Within RPBE on rescaled r²SCAN geometries, a free-standing 1.88 nm thick (110) film of PtAl2 intermetallic (No. 225) (at 300 K, for charge transport in the [001] direction in a slab of 9 atomic planes) (remark: not checked against measurements) is found to have a width-normalized ballistic conductance at ΔE_F = -0.2 eV of 18.5 G₀/nm, a width-normalized ballistic conductance at ΔE_F = -0.1 eV of 17.9 G₀/nm, a width-normalized ballistic conductance at ΔE_F = +0.1 eV of 16.8 G₀/nm and a width-normalized ballistic conductance at ΔE_F = +0.2 eV of 16.7 G₀/nm. A free-standing 0.83 nm thick (10-10) film of Al3Ir intermetallic (No. 194) (7 atomic layers, Al-terminated on both sides, T = 300 K, transport along [0001]) was studied in PBEsol + non-self-consistent spin-orbit coupling on rescaled r²SCAN geometries (remark: not checked against measurements), where its Sharvin conductance per unit width equals 1.57 G₀/nm, its Sharvin conductance per unit cross section G_Sh/A equals 0.146 ×10¹⁵ S/m², its bulk-normalized ballistic conductance per area equals 0.387 and its CRTA conductivity divided by the bulk value at identical τ equals 0.239. A free-standing 0.72 nm thick (10-10) film of Re (No. 194) (6 atomic layers, both surfaces Re-terminated and cleaved 0.80 Å above the next layer, T = 300 K, transport along [0001]) was studied in PBEsol + non-self-consistent spin-orbit coupling on rescaled r²SCAN geometries (remark: not checked against measurements), where its width-normalized ballistic conductance at ΔE_F = -0.2 eV equals 10.8 G₀/nm, its width-normalized ballistic conductance at ΔE_F = -0.1 eV equals 10.2 G₀/nm, its width-normalized ballistic conductance at ΔE_F = +0.1 eV equals 7.81 G₀/nm and its width-normalized ballistic conductance at ΔE_F = +0.2 eV equals 7.43 G₀/nm. A free-standing 1.29 nm thick (001) film of Pt2Si (I4/mmm) (9 atomic layers, both faces Si-terminated, 300 K, current along [110]) was studied in PBEsol on rescaled r²SCAN geometries (remark: not checked against measurements), where its Sharvin conductance per unit width equals 7.32 G₀/nm, its Sharvin conductance per unit cross section G_Sh/A equals 0.441 ×10¹⁵ S/m², its bulk-normalized ballistic conductance per area equals 0.814 and its CRTA conductivity divided by the bulk value at identical τ equals 0.511. A free-standing 0.65 nm thick (11-20) film of MoP (molybdenum phosphide) (No. 187) (thickness: 4 atomic layers, top-side adsorbate: ordered H at 5.6 atoms/nm², temperature: 300 K, transport direction: [1-100]) was studied in r²SCAN (remark: not checked against measurements; magnetic here, unlike the bulk, perhaps spuriously; functionals differ widely on its moments), where its Sharvin conductance per unit width equals 2.49 G₀/nm, its Sharvin conductance per unit cross section G_Sh/A equals 0.298 ×10¹⁵ S/m², its bulk-normalized ballistic conductance per area equals 0.503, its CRTA conductivity divided by the bulk value at identical τ equals 0.190, its G↑/(G↑ + G↓) in the ballistic limit (↑ = majority spin) equals 52 % and its ballistic conductance normalized to the clean-film value in the same crystallographic direction equals 0.972. Within PBEsol on rescaled r²SCAN geometries, a free-standing 1.3 nm thick (110) film of Al3Sc intermetallic (No. 221) (9-atomic-layer slab, Al termination on both surfaces, ordered Cl overlayer adsorbed on the upper one at a coverage of 4.2 atoms/nm², 300 K, current ∥ [1-10]) (remark: not checked against measurements) is found to have a Sharvin conductance per unit width of 8.14 G₀/nm, a Sharvin conductance per unit cross section G_Sh/A of 0.486 ×10¹⁵ S/m², a bulk-normalized ballistic conductance per area of 0.844, a CRTA conductivity divided by the bulk value at identical τ of 0.500 and a ballistic conductance normalized to the clean-film value in the same crystallographic direction of 1.12. A free-standing 0.78 nm thick (10-11) film of NbSi2 (niobium silicide) (No. 180) (20 atomic planes thick, silicon outermost on each side, initially 0.67 Å from the silicon plane beneath, conduction along [1-210] at 300 K) was studied in PBEsol + non-self-consistent spin-orbit coupling on rescaled r²SCAN geometries (remark: not checked against measurements; partly reconstructed from the ideal cut), where its Sharvin conductance per unit width equals 1.77 G₀/nm, its Sharvin conductance per unit cross section G_Sh/A equals 0.176 ×10¹⁵ S/m², its bulk-normalized ballistic conductance per area equals 0.488 and its CRTA conductivity divided by the bulk value at identical τ equals 0.322. Within PBEsol + non-self-consistent spin-orbit coupling on rescaled r²SCAN geometries, a free-standing 0.63 nm thick (110) film of TaC (tantalum carbide) (No. 225) (at 300 K, for charge transport in the [1-10] direction in a slab of 4 atomic planes) (remark: not checked against measurements) is found to have a Sharvin conductance per unit width of 6.02 G₀/nm, a Sharvin conductance per unit cross section G_Sh/A of 0.742 ×10¹⁵ S/m², a bulk-normalized ballistic conductance per area of 0.687 and a CRTA conductivity divided by the bulk value at identical τ of 0.407. Within RPBE on rescaled r²SCAN geometries, a free-standing 2.95 nm thick (110) film of WSi2 (tungsten silicide) (No. 139) (at 300 K, for charge transport in the [1-10] direction in a slab of 13 atomic planes) (remark: not checked against measurements) is found to have a width-normalized ballistic conductance at ΔE_F = -0.2 eV of 11.1 G₀/nm, a width-normalized ballistic conductance at ΔE_F = -0.1 eV of 9.33 G₀/nm, a width-normalized ballistic conductance at ΔE_F = +0.1 eV of 10.6 G₀/nm and a width-normalized ballistic conductance at ΔE_F = +0.2 eV of 10.6 G₀/nm. Within r²SCAN, a free-standing 1.12 nm thick (111) film of RuAl intermetallic (No. 221) (13-atomic-layer slab, Al termination on both surfaces, ordered F overlayer adsorbed on the upper one at a coverage of 6.5 atoms/nm², 300 K, current ∥ [10-1]) (remark: not checked against measurements) is found to have a Sharvin conductance per unit width of 10.6 G₀/nm, a Sharvin conductance per unit cross section G_Sh/A of 0.734 ×10¹⁵ S/m², a bulk-normalized ballistic conductance per area of 0.539, a CRTA conductivity divided by the bulk value at identical τ of 0.251 and a ballistic conductance normalized to the clean-film value in the same crystallographic direction of 1.02. Within PBEsol on rescaled r²SCAN geometries, a free-standing 0.67 nm thick (100) film of NbP (niobium phosphide) (No. 109) (thickness: 4 atomic layers, top-side adsorbate: ordered H at 2.6 atoms/nm², temperature: 300 K, transport direction: [001]) (remark: not checked against measurements) is found to have a Sharvin conductance per unit width of 2.71 G₀/nm, a Sharvin conductance per unit cross section G_Sh/A of 0.316 ×10¹⁵ S/m², a bulk-normalized ballistic conductance per area of 11.8, a CRTA conductivity divided by the bulk value at identical τ of 11.1 and a ballistic conductance normalized to the clean-film value in the same crystallographic direction of 1.15. Within r²SCAN, a free-standing 3.11 nm thick (110) film of CuAl2 (I4/mcm) (29 atomic layers, both faces Al-terminated and cut 1.35 Å above the next Al layer, with 4.9 O atoms/nm² adsorbed in an ordered layer on the top face, 300 K, current along [001]) (remark: not checked against measurements) is found to have a width-normalized ballistic conductance at ΔE_F = -0.2 eV of 26.2 G₀/nm, a width-normalized ballistic conductance at ΔE_F = -0.1 eV of 27.2 G₀/nm, a width-normalized ballistic conductance at ΔE_F = +0.1 eV of 25.7 G₀/nm and a width-normalized ballistic conductance at ΔE_F = +0.2 eV of 27.0 G₀/nm. A free-standing 1.11 nm thick (10-10) film of Ni2Al3 (P-3m1) (10 atomic layers, both faces Al-terminated, 300 K, current along [0001]) was studied in RPBE on rescaled r²SCAN geometries (remark: not checked against measurements), where its Sharvin conductance per unit width equals 5.02 G₀/nm, its Sharvin conductance per unit cross section G_Sh/A equals 0.345 ×10¹⁵ S/m², its bulk-normalized ballistic conductance per area equals 0.768 and its CRTA conductivity divided by the bulk value at identical τ equals 0.631. A free-standing 0.23 nm thick (100) film of HfN (hafnium nitride) (No. 225) (conduction along [011] at 300 K, thickness of 1 atomic plane) was studied in RPBE on rescaled r²SCAN geometries (remark: not checked against measurements; functionals differ widely on its moments), where its width-normalized ballistic conductance at ΔE_F = -0.2 eV equals 2.77 G₀/nm, its width-normalized ballistic conductance at ΔE_F = -0.1 eV equals 3.22 G₀/nm, its width-normalized ballistic conductance at ΔE_F = +0.1 eV equals 3.53 G₀/nm and its width-normalized ballistic conductance at ΔE_F = +0.2 eV equals 3.66 G₀/nm. Within PBEsol on rescaled r²SCAN geometries, a free-standing 1.16 nm thick (111) film of TiAl intermetallic (No. 123) (5 atomic monolayers, 300 K, J ∥ [1-10], 4-atom cell indexing) (remark: not checked against measurements) is found to have a width-normalized ballistic conductance at ΔE_F = -0.2 eV of 9.35 G₀/nm, a width-normalized ballistic conductance at ΔE_F = -0.1 eV of 9.19 G₀/nm, a width-normalized ballistic conductance at ΔE_F = +0.1 eV of 8.64 G₀/nm and a width-normalized ballistic conductance at ΔE_F = +0.2 eV of 8.13 G₀/nm. Within r²SCAN, a free-standing 0.77 nm thick (010) film of RhSi (rhodium silicide) (No. 62) (at 300 K, for charge transport in the [001] direction in a slab of 5 atomic planes) (remark: not checked against measurements; magnetic here, unlike the bulk, perhaps spuriously; functionals differ widely on its moments) is found to have a Sharvin conductance per unit width of 2.37 G₀/nm, a Sharvin conductance per unit cross section G_Sh/A of 0.237 ×10¹⁵ S/m², a bulk-normalized ballistic conductance per area of 0.992, a CRTA conductivity divided by the bulk value at identical τ of 0.783 and a G↑/(G↑ + G↓) in the ballistic limit (↑ = majority spin) of 48 %.